Calculated properties

Crystal & Symmetry & Case & Method & Remark & Activation energy for migration in the (010) plane neglecting zero-point energy [eV] & Activation energy for migration in the (010) plane including r2SCAN zero-point energy [eV] \\
\hline
Si2Ti & Fddd & oxygen diffusing interstitially, a < b < c & r2SCAN+rVV10 on rescaled r2SCAN geometries & not checked against measurements; reaching this path from the most stable site may cost more & 0.55 & 0.53 \\